luzonite Ga$_{3}$AlAs$_{4}$, tin incorporated on the gallium sublattice ($\mathrm{Sn_{Ga}}$), alloy with ordered site occupancies; r2SCAN with HSE06 band edges + a hydrogenic model with r2SCAN's band mass (remark: this method missed its lab check); (+1/0) charge transition level above the VBM: 1.66 eV; (+1/0) charge transition level below the CBM: 0.01 eV
Ge dissolved interstitially in a-Si:H with 10% H, ground-state site in each structural model, averaged over models; HSE06 on r2SCAN geometries (remark: not checked against measurements; a learned potential made the glass; charge or spin leaves the guest in some cells; a charge between them is left out, as it didn't stay on the guest); (+2/0) charge transition level above the VBM: 0.33 eV
bixbyite In2O3 (Ia-3), Mg on In's site next to Zr on In's site, in its lowest form at each charge; DFT-HSE06 (remark: not checked against measurements); (+1/0) charge transition level above the VBM: 0.40 eV; pressure dependence of the (+1/0) level above E$_{V}$, d(E$_{T}$ − E$_{V}$)/dP: -9 meV/GPa; d[E$_{C}$ − ε(+1/0)]/dP: 46 meV/GPa
2H-MoTe$_{2}$ (P6$_{3}$/mmc), zinc incorporated on the molybdenum sublattice ($\mathrm{Zn_{Mo}}$); G₀W₀@r2SCAN + r2SCAN+rVV10 relaxation energies (remark: not converged with the cell's size; a doubtful quasiparticle; not checked against measurements); (+1/0) charge transition level above the VBM: 0.22 eV
wurtzite CdSe (P63mc), Pb on Cd's site; G₀W₀@r2SCAN + r2SCAN+rVV10 relaxation energies (remark: spin-orbit coupling matters here, and is left out; a charge may not be stable; not converged with the cell's size; not checked against measurements); (+2/+1) charge transition level above the VBM: 0.31 eV
low quartz (SiO$_{2}$), interstitial hydrogen neighboring gallium incorporated on the silicon sublattice ($\mathrm{H_{i}}$–$\mathrm{Ga_{Si}}$), most stable geometry for each charge state; HSEsol (remark: the pair may not be bound; not checked against measurements); (0/-2) charge transition level above the VBM: 6.55 eV; pressure dependence of the (0/-2) level above E$_{V}$, d(E$_{T}$ − E$_{V}$)/dP: 34 meV/GPa; d[E$_{C}$ − ε(0/-2)]/dP: 70 meV/GPa
beta-Ga$_{2}$O$_{3}$, interstitial hydrogen neighboring hafnium incorporated on the gallium sublattice ($\mathrm{H_{i}}$–$\mathrm{Hf_{Ga}}$), most stable geometry for each charge state; DD-r2SCAN (remark: the pair may not be bound; not checked against measurements); (+2/0) charge transition level above the VBM: 4.58 eV; pressure dependence of the (+2/0) level above E$_{V}$, d(E$_{T}$ − E$_{V}$)/dP: 3 meV/GPa; d[E$_{C}$ − ε(+2/0)]/dP: 42 meV/GPa
4H-SiC, vanadium incorporated on the silicon sublattice neighboring a silicon-on-carbon antisite, most stable geometry for each charge state; DFT-r2SCAN (remark: not checked against measurements); (+1/0) charge transition level above the VBM: 1.21 eV; pressure dependence of the (+1/0) level above E$_{V}$, d(E$_{T}$ − E$_{V}$)/dP: 10 meV/GPa; d[E$_{C}$ − ε(+1/0)]/dP: -7 meV/GPa